amorphous SiO2 with 4.1 OH per 100 Å² of surface, reaction [C4H9O3P]H* + HfI4 → [C4H9O3P]HfI3* + HI at a full inhibitor layer of butylphosphonic acid (bound by BuPO3H2 + OH* → PC4H10O3* + H2O; 3.4 per nm²), A = 1.45 nm², P = 10 Pa
functional: transition-state theory on rev-vdW-DF2//r2SCAN+rVV10
remark: not checked against measurements; a chelated product may be lower; one patch of a glass that a learned potential made; the slab has a lower form; with estimated vibrations
common logarithm of the rate coefficient for the reverse process (per second) at 250 °C: 10.8
Arrhenius activation energy for desorption of the gaseous product at 250 °C: 0.51 eV
log10 of the desorption rate constant of the gaseous product in s⁻¹ at 250 °C: 11.3

bare Ru(0001) slab, reaction Ru(EtCp)2 → C14H17Ru* + H* (by C-H scission; Ru(EtCp)2 = bis(ethylcyclopentadienyl)ruthenium) at a full inhibitor layer of N,N-dimethylaniline (bound by PhNMe2 → C8H10N* + ½ H2; 1.9 per nm²), less one molecule per cell,, A = 1.57 nm², P = 10 Pa
functional: transition-state theory on optB88-vdW//r2SCAN+rVV10
remark: not checked against measurements; from a constrained structure, not a true saddle; with estimated vibrations
common logarithm of the rate coefficient for the reverse process (per second) at 250 °C: 7.2
log10 of the reaction probability per impingement at T = 250 °C: 0.0

bare Mo(110), reaction Mo(CO)6 → Mo(CO)5* + CO* at a full inhibitor layer of 1,3-dimethylimidazol-2-ylidene (bound by IMe → C5H7N2* + ½ H2; 2.6 per nm²), less one molecule per cell,, 1.54 nm² cell, gas at 10 Pa
functional: transition-state theory on optB88-vdW//r2SCAN+rVV10
remark: not checked against measurements; from a constrained structure, not a true saddle; with estimated vibrations
common logarithm of the rate coefficient for the reverse process (per second) at 250 °C: 9.5
log10 of the reaction probability per impingement at T = 250 °C: 0.0

amorphous HfO2 with 6.7 OH per 100 Å² of surface, reaction [C2H3O2]* + Hf(MeCp)2Me2 → Me* + [C2H3O2]Hf(MeCp)2Me* (Hf(MeCp)2Me2 = dimethylbis(methylcyclopentadienyl)hafnium) at a full inhibitor layer of acetic acid (bound by AcOH + OH* → C2H3O2* + H2O; 6.7 per nm²), A = 1.19 nm², P = 10 Pa
functional: transition-state theory on HSE06-D3(BJ)//r2SCAN+rVV10
remark: not checked against measurements; from a constrained structure, not a true saddle; one patch of a glass that a learned potential made; other bonds change too; with estimated vibrations
common logarithm of the rate coefficient for the reverse process (per second) at 250 °C: 9.0

bare W(110) slab, reaction MoOF4 → MoF4* + O* at a full inhibitor layer of acetic acid (bound by AcOH → C2H3O2* + ½ H2; 7.4 per nm²), A = 1.48 nm², P = 10 Pa
functional: transition-state theory on rev-vdW-DF2//r2SCAN+rVV10
remark: not checked against measurements; each molecule is taken to wait as the bound ion; from a constrained structure, not a true saddle; the inhibitors move aside, over an unknown barrier; with estimated vibrations
common logarithm of the rate coefficient for the reverse process (per second) at 400 °C: -3.7

amorphous Al2O3 with 7.2 OH per 100 Å² of surface, reaction [C6H6N]* + Mo(PhEt)2 → [C6H6N]Mo(PhEt)* + PhEt (Mo(PhEt)2 = bis(ethylbenzene)molybdenum) at a full inhibitor layer of aniline (bound by aniline + OH* → C6H6N* + H2O; 4.5 per nm²), A = 1.11 nm², P = 10 Pa
functional: transition-state theory on HSE06-D3(BJ)//r2SCAN+rVV10
remark: not checked against measurements; from a constrained structure, not a true saddle; one patch of a glass that a learned potential made; the slab has a lower form; with estimated vibrations
common logarithm of the rate coefficient for the reverse process (per second) at 250 °C: -7.9
log10 of the reaction probability per impingement at T = 250 °C: -42.5

amorphous-like RuO2 layer on Ru(0001) with 3.8 surface OH per nm² (modelling Ru's native oxide), reaction WF6 → WF5* + F* (with further changes of bonds), A = 1.57 nm², P = 10 Pa
functional: transition-state theory on r2SCAN+rVV10
remark: this method missed its lab check on sticking probabilities; one patch of a glass that a learned potential made; other bonds change too
common logarithm of the rate coefficient for the reverse process (per second) at 250 °C: 2.5

AlN(0001) with θ(NH2) = 0.75 and θ(NH3) = 0.25 per top-layer Al atom, reaction N-H* + Mo(NMe2)4 → N-Mo(NMe2)3* + HNMe2 (Mo(NMe2)4 = tetrakis(dimethylamido)molybdenum), A = 1.00 nm², P = 10 Pa
functional: transition-state theory on optB88-vdW//r2SCAN+rVV10
remark: r2SCAN+rVV10 missed its lab check on sticking probabilities; a lower path may exist; a structure isn't fully relaxed; crowded by its periodic images; its electronic state is in doubt; the polar slab has an unscreened field
common logarithm of the rate coefficient for the reverse process (per second) at 250 °C: -2.9